Calculated properties

half-Heusler TiIrAs (pressure: 8 GPa) was studied in r²SCAN (remark: without LO-TO splitting), where its highest optical phonon frequency at Γ equals 277 cm⁻¹. orthorhombic P1 Se1 Ti1 [Immm] was studied in r²SCAN (remark: without LO-TO splitting), where its highest optical phonon frequency at Γ equals 372 cm⁻¹. monoclinic K3 La1 S6 Tb2 [C2/m] was studied in HSE06, where its calculated band gap equals 3.2 eV. Within PBEsol, tetragonal C1 N1 V1 Zr1 [P4/nmm] is found to have an electronic density of states near the Fermi level (within about 0.2 eV) of 0.473 states/eV per atom, a G_H of 161.3 GPa, an isotropic Young's modulus in the Voigt–Reuss–Hill (VRH) scheme of 401.9 GPa, an elastic constant C11 of 528.3 GPa, an elastic constant C12 of 210.1 GPa and an elastic constant C13 of 133.1 GPa. Ag2Ni5 [I4/mmm] was studied in PBEsol, where its atomic volume equals 12 Å³ per atom. Within r²SCAN+D3(BJ)-ATM, NaLi2O3 [R32] is found to have a formation energy from the elements of -1.3 eV atom⁻¹. rhombohedral Hg1 Mg3 S2 Se2 [R3m] was studied in r²SCAN, where its ε_s equals 9. trigonal La2 Rb2 S1 Se3 [P3m1] was studied in r²SCAN, where its harmonic average of the effective mass of holes over crystal directions equals 0.888 m₀. Within HSE06, HfTiC [Fmmm] is found to have a calculated band gap of 0.0 eV. NaAgCdGeSe4 [I-4] (+1% uniaxial strain along [100], other dimensions held) was studied in PBEsol (remark: without LO-TO splitting), where its highest optical phonon frequency at Γ equals 267 cm⁻¹. Within HSE06, tetragonal Fe1 Ga5 Hf1 [P4/mmm] (remark: without LO-TO splitting) is found to have a highest optical phonon frequency at Γ of 304 cm⁻¹. Within PBEsol, monoclinic Ca2 F1 N2 [C2/c] ((001)-plane biaxial strain: +1%) is found to have a calculated band gap of 0.0 eV. tetragonal Cu1 O2 Rb5 Te1 [P4/mmm] was studied in r²SCAN, where its formation energy from the elements equals -1.2 eV atom⁻¹. triclinic Ru1 W1 [P-1] was studied in r²SCAN, where its calculated band gap equals 0.0 eV. Experimentally, Ru1 W1 (phase not stated) has a band gap of 0 eV (a metal, no gap). monoclinic Bi4 Cl1 I3 S4 [Cm] was studied in HSE06+D3(BJ), where its calculated band gap equals 2.2 eV. trigonal Au2 Ba1 Mg1 Zn2 [P-3m1] was studied in HSE06 (remark: doubtful: it includes the strain energy of another functional's geometry), where its formation energy from the elements equals -0.5 eV atom⁻¹. orthorhombic K2 O2 Zn1 [Ibam] was studied in evGW0@r²SCAN, where its calculated band gap equals 4.4 eV. Within PBEsol, rhombohedral As1 Ga4 P3 [R3m] is found to have an atomic volume of 21 Å³ per atom. Within MACE-MPA-0 (machine-learned potential), tetragonal Hf1 O6 Pb2 Ti1 [P4mm] is found to have an atomic volume of 14 Å³ per atom. tetragonal Ga1 In4 Sb5 [I-4] was studied in PBEsol, where its lowest optical phonon frequency at Γ (imaginary shown as negative) equals 48.99 cm⁻¹, its isotropic average of the lattice thermal conductivity tensor at 300 K equals 9.538 W/m-K, its lattice thermal conductivity perpendicular to the c axis at 300 K equals 9.633 W/m-K, its lattice thermal conductivity κ_L along c at 300 K equals 9.346 W/m-K and its average lattice thermal conductivity of the isotopically pure crystal at 300 K equals 9.576 W/m-K. trigonal S3 Se3 Ti1 Zr2 [P3m1] was studied in r²SCAN+D3(BJ), where its lowest optical phonon frequency at Γ (imaginary shown as negative) equals 23.56 cm⁻¹. Ga3PSb2 [P3m1] was studied in r²SCAN, where its mass per unit volume equals 5.168 g/cm³, its mean NN distance equals 2.504 Å, its cell parameter a equals 4.183 Å, its c-axis lattice parameter equals 10.26 Å and its average distance from the Sb site to its 4 nearest neighbors equals 2.610 Å. Within r²SCAN, ScInN2 [R-3m] is found to have an atomic volume of 12 Å³ per atom. Within HSE06, In2Al3N5 [R-3m] (at 7.5 GPa) is found to have a calculated band gap of 3.8 eV.